{"formula": "MgCoNi", "sg": "Amm2", "xc": "DFT (r2SCAN)", "net spin moment [μB/atom]": 0.66}